Within OFR2, Y2Hf2Ru3Ir (No. 107) (remark: doubtful: it includes the strain energy of another functional's geometry) is found to have a ΔE_mix vs. P4/mmm YHfIr2 and P4/mmm YHfRu2 of -32.31 meV atom⁻¹.